Calculated properties

formula; symmetry; case; method; remark; result
PdAg4Zn5; P4/mmm; (101) surface, 12.1 Å film; mBEEF; doubtful: it includes the strain energy of another functional's geometry; surface energy per unit area 1.04 J/m^2
α-magnesium chloride; R3̄m; ultrathin sheet, 4-layer stack; PBEsol+D3; -; cleaving energy 0.21 J/m^2
Ca₅LaN₄; C2/m; -; HSE06; doubtful: it includes the strain energy of another functional's geometry; formation energy from the elements -0.79 eV per atom
YbHgSn; P63mc; (11-20) surface, 7.2 Å film; GGA-PBEsol; -; electronic DOS in a window of about ±0.2 eV centered on the Fermi energy 2.926 states/eV per atom
MnSi2; I4/mmm; (001) surface, 11.0 Å film; HSE06; -; calculated energy gap 0.00 eV
6H-silicon carbide; P6₃mc; Nb_Si center (site 2 of 3), 1 in every 24 substituted; Hartree-Fock; doubtful: a hybrid seldom loses a moment, so this one has probably kept a false state from its start; "total spin moment per cell 0.000 μ_B; largest single-site spin moment (m_max) 0.000 μ_B"
ZrAuIn; P6₃mc; (112̄0) slab, film 11.4 angstroms in thickness; r²SCAN; -; WF 4.44 eV
CsLiCdO2; C2/m; neutral H interstitial, 30-atom cell; HSE06; doubtful; "total spin moment per cell 0.000 μ_B; largest single-site spin moment (m_max) 0.000 μ_B"
chalcopyrite GaAlAs₂; -; (110) slab, film 18.0 angstroms in thickness; HSE06; -; "mean nearest-neighbour (NN) spacing 2.447 Å; vertical distance between the film's topmost and bottommost nuclei 16.52 Å; shortest interatomic distance d_min 2.420 Å"
RbMnAs; P4/nmm; neutral V_Rb center, 24 atoms per supercell; r²SCAN; -; "electronic DOS in a window of about ±0.4 eV centered on the Fermi energy 0.409 states/eV per atom; total spin moment per cell 0.000 μ_B; largest single-site spin moment (m_max) 3.764 μ_B"
PtGeTe; Pca2₁; neutral V_Te center, 24-atom cell, μi = μi(pure element); PET-OMAD-S (machine-learned potential); -; defect formation energy 2.39 eV
copper germanate; C2/m; -; rVV10; not the ground state; "VRH shear modulus G 37.11 GPa; Young's modulus (Voigt–Reuss–Hill average) 93.67 GPa; largest single-site spin moment (m_max) 0.618 μ_B; polycrystalline Poisson's ratio ν (Hill average) 0.262"
LaH₂Cl; R3̄m; ultrathin sheet, 2-layer stack; TASK; -; calculated minimum direct band gap 3.850 eV
Cd₅Hg₂ZnS₈; P1; neutral Hg_Cd center (site 4 of 5), 32 atoms per supercell; HSE06; -; "calculated max. energy gap near EF 1.634 eV; calculated ε(lowest unoccupied) − ε(highest occupied) 1.634 eV"
Ba₂PdAu₆Si; R3̄m; -; r2SCAN+SOC; -; calculated energy gap 0.00 eV
NiGe₄; P4/nbm; -; HSE06; doubtful: it includes the strain energy of another functional's geometry; formation energy from the elements 0.07 eV per atom
HfGeSi₂O₈; Immm; neutral V_O center (next to 1 Ge, 1 Hf and 1 Si), 36-atom cell, μi = μi(pure element); TM; doubtful: it includes the strain energy of another functional's geometry; defect formation energy 4.39 eV
In₄GaAlSb₆; Pmm2; P_Sb center (site 1 of 6), 1 in every 12 substituted; HSE06; doubtful; electronic DOS in a window of about ±0.4 eV centered on the Fermi energy 0.303 states/eV per atom
IrAg₂CuAl₄; P3m1; -; LDA; -; electronic DOS in a window of about ±0.2 eV centered on the Fermi energy 0.233 states/eV per atom
Mg5In2Ga; C2/m; neutral Mg vacancy (next to 4 Ga and 8 Mg), 32-atom cell; GGA-PBEsol; -; electronic DOS in a window of about ±0.4 eV centered on the Fermi energy 0.384 states/eV per atom
rhombohedral KNbO3; R3m; Zn substituting for Nb, 1 in 7; GGA-PBEsol; doubtful; ΔE_sub 10.19 eV
CuAsF5; C2/c; sheet, 1 layer; rVV10; not the ground state; ionization potential 8.12 eV
CaLa2Ir; R3m; Sr substituting for La (site 1 of 2), 1 in 14; HISS; -; electronic DOS in a window of about ±0.4 eV centered on the Fermi energy 0.734 states/eV per atom
Sr₅InGa₅; P6̄m2; Ca_Sr center (5-fold site), 1 in every 15 substituted; GGA-PBEsol; -; electronic DOS in a window of about ±0.4 eV centered on the Fermi energy 0.551 states/eV per atom